First-principles data

Calculations on Li2ScAsSe4 (space group P2/m) with r2SCAN yield a main component V_zz of the EFG tensor at Sc of -0.32 ×10²¹ V/m², an asymmetry parameter η of the Sc EFG tensor of 0.72, a Sc quadrupolar coupling magnitude of 1.72 MHz, a highest pure quadrupole resonance frequency of scandium of 0.349 MHz, a main component V_zz of the EFG tensor at As of 1.39 ×10²¹ V/m² and an asymmetry parameter η of the As EFG tensor of 0.62. With r2SCAN+rVV10, we obtain for MgSe (space group I4/m) a main component V_zz of the EFG tensor at Mg of 0.92 ×10²¹ V/m², an asymmetry parameter η of the Mg EFG tensor of 0.42, a Mg quadrupolar coupling magnitude of 4.40 MHz, a highest pure quadrupole resonance frequency of magnesium of 1.28 MHz, a main component V_zz of the EFG tensor at Se of -3.26 ×10²¹ V/m² and an asymmetry parameter η of the Se EFG tensor of 0.99. With r2SCAN+rVV10, we obtain for K₂SnAsH (space group P2₁/m) a main component V_zz of the EFG tensor at H of 0.62 ×10²¹ V/m², an asymmetry parameter η of the H EFG tensor of 0.09, a H quadrupolar coupling magnitude of 0.043 MHz and a highest pure quadrupole resonance frequency of hydrogen of 0.033 MHz. Calculations on WNi₃ (space group Pmmn) with r2SCAN yield a main component V_zz of the EFG tensor at W of 5.87 ×10²¹ V/m² and an asymmetry parameter η of the W EFG tensor of 0.84. With r2SCAN+U, we obtain for BaLa₂TiO₅ (space group Immm) a main component V_zz of the EFG tensor at Ba of 12.0 ×10²¹ V/m², an asymmetry parameter η of the Ba EFG tensor of 0.03, a Ba quadrupolar coupling magnitude of 68.3 MHz, a highest pure quadrupole resonance frequency of barium of 34.2 MHz, a main component V_zz of the EFG tensor at La of -15.4 ×10²¹ V/m² and an asymmetry parameter η of the La EFG tensor of 0.24. With r2SCAN+rVV10, we obtain for Tl₂LaYSe₄ (space group P2/m) a main component V_zz of the EFG tensor at La of 3.79 ×10²¹ V/m², an asymmetry parameter η of the La EFG tensor of 0.53, a La quadrupolar coupling magnitude of 18.9 MHz, a highest pure quadrupole resonance frequency of lanthanum of 3.92 MHz, a main component V_zz of the EFG tensor at Y of 1.35 ×10²¹ V/m² and an asymmetry parameter η of the Y EFG tensor of 0.11. Calculations on La₅GaTe₄ (space group I4/m) with r2SCAN+rVV10 yield a main component V_zz of the EFG tensor at Ga of 2.48 ×10²¹ V/m², an asymmetry parameter η of the Ga EFG tensor of 0.00, a Ga quadrupolar coupling magnitude of 10.2 MHz, a highest pure quadrupole resonance frequency of gallium of 5.12 MHz, a main component V_zz of the EFG tensor at Te of 3.81 ×10²¹ V/m² and an asymmetry parameter η of the Te EFG tensor of 0.38. With r2SCAN, we obtain for EuAu₂GaAl (space group P4/nmm) a main component V_zz of the EFG tensor at Eu of 4.56 ×10²¹ V/m², an asymmetry parameter η of the Eu EFG tensor of 0.01, a Eu quadrupolar coupling magnitude of 99.6 MHz, a highest pure quadrupole resonance frequency of europium of 29.9 MHz, a main component V_zz of the EFG tensor at Ga of -0.64 ×10²¹ V/m² and an asymmetry parameter η of the Ga EFG tensor of 0.09.